Simulation summary

compound  symmetry  system  method  result
TiCo2Hg  Fm-3m  (110) surface, 6.4 Å film  DFT (LDA)  density of states within about 0.2 eV of the Fermi level 0.831 states/eV per atom
Ga5N2P2As  R3m, No. 160  (11-20) surface plane, 3.6 Å film  DFT-r2SCAN  ionization energy 5.87 eV